Simulation summary

According to PBEsol, layered hexagonal AlN doped with 8.33 cat% B, held flat (clamped to the wurtzite phase's (0001) plane at 0% biaxial strain, one quasi-random Al44B4N48 cell) (remark: not checked against measurements) has an energy relative to the wurtzite film of 373.6 meV per formula unit.
At the HSE06 on r2SCAN+rVV10 geometries level, layered hexagonal GaN doped with 8.33 cat% La, held flat (clamped to the wurtzite phase's (0001) plane at +1% biaxial strain, one quasi-random Ga44La4N48 cell) (remark: not checked against measurements) shows an energy relative to the wurtzite film of 468.3 meV per formula unit.
According to PBEsol, layered hexagonal (held flat) AlN with Gd on 8.33% of the cation sites (clamped to the wurtzite phase's (0001) plane at -3% biaxial strain, one quasi-random Al44Gd4N48 cell) (remark: not checked against measurements) has an energy relative to the wurtzite film of 617.5 meV per formula unit.
According to r2SCAN, layered hexagonal AlN doped with 16.7 cat% Sc, held flat (clamped to the wurtzite phase's (0001) plane at +3% biaxial strain, one quasi-random Al40Sc8N48 cell) (remark: not checked against measurements) has an energy relative to the wurtzite film of 143.9 meV per formula unit.
At the PBEsol level, layered hexagonal Al0.67Sc0.33N doped with 8.33 cat% Y, held flat (clamped to the wurtzite phase's (0001) plane at +2% biaxial strain, one quasi-random Al28Sc16Y4N48 cell) (remark: not checked against measurements) shows an energy relative to the wurtzite film of 81.9 meV per formula unit.
According to LDA, layered hexagonal GaN doped with 8.33 cat% Lu, held flat (clamped to the wurtzite phase's (0001) plane at +1% biaxial strain, one quasi-random Ga44Lu4N48 cell) (remark: not checked against measurements) has an energy relative to the wurtzite film of 462.7 meV per formula unit.
At the HSE06 on r2SCAN+rVV10 geometries level, layered hexagonal GaN doped with 33.3 cat% Y, held flat (clamped to the wurtzite phase's (0001) plane at +1% biaxial strain, one quasi-random Ga32Y16N48 cell) (remark: not checked against measurements) shows an energy relative to the wurtzite film of 291.1 meV per formula unit.
At the LDA level, layered hexagonal GaN doped with 16.7 cat% Y, held flat (clamped to the wurtzite phase's (0001) plane at +3% biaxial strain, one quasi-random Ga40Y8N48 cell) (remark: not checked against measurements) shows an energy relative to the wurtzite film of 310.3 meV per formula unit.
At the LDA level, layered hexagonal AlN doped with 8.33 cat% Lu, held flat (clamped to the wurtzite phase's (0001) plane at -1% biaxial strain, one quasi-random Al44Lu4N48 cell) (remark: not checked against measurements) shows an energy relative to the wurtzite film of 450.8 meV per formula unit.
At the r2SCAN level, layered hexagonal Al0.75Sc0.25N doped with 16.7 cat% Ga, held flat (clamped to the wurtzite phase's (0001) plane at +1% biaxial strain, one quasi-random Al28Sc12Ga8N48 cell) (remark: not checked against measurements) shows an energy relative to the wurtzite film of 274.5 meV per formula unit.
According to HSE06 on r2SCAN+rVV10 geometries, layered hexagonal (held flat) Al0.67Sc0.33N with Ga on 8.33% of the cation sites (clamped to the wurtzite phase's (0001) plane at +3% biaxial strain, one quasi-random Al28Sc16Ga4N48 cell) (remark: not checked against measurements) has an energy relative to the wurtzite film of 84.2 meV per formula unit.
At the LDA level, layered hexagonal AlN doped with 33.3 cat% Lu, held flat (clamped to the wurtzite phase's (0001) plane at +1% biaxial strain, one quasi-random Al32Lu16N48 cell) (remark: not checked against measurements) shows an energy relative to the wurtzite film of 221.2 meV per formula unit.